hexagonal LiNSn (P6₃mc, #186) | r2SCAN, of the electrons alone, at long wavelengths | birefringence: 0.667 | refractive index: 2.924
orthorhombic lead monosulfide (Pnma, #62) | r2SCAN, of the electrons alone | birefringence: 0.406 | refractive index: 3.399; vs observed: PbS (Fm-3m): refractive index = 4.24 (at 1900 nm)
tetragonal BaSe₂Tl (I4̄2m, #121) | r2SCAN, of the electrons alone | birefringence: 0.137 | refractive index: 2.892
LuAgTe2 (I41/amd) | r2SCAN, of the electrons alone, at long wavelengths | birefringence: 0.203 | refractive index: 3.277
monoclinic lithium tetrachloroiodate (C2/c, #15) | r2SCAN, of the electrons alone | birefringence: 0.410 | refractive index: 1.931
Li2AgBiBr6 (C2) | r2SCAN, of the electrons alone, at long wavelengths | birefringence: 0.140 | refractive index: 2.101
monoclinic Br₃CaISr (P2₁, #4) | r2SCAN, of the electrons alone, at long wavelengths | birefringence: 0.019 | refractive index: 1.869
pyrite-type CdSe₂ | r2SCAN, of the electrons alone, at long wavelengths | birefringence: 0.000 | refractive index: 2.984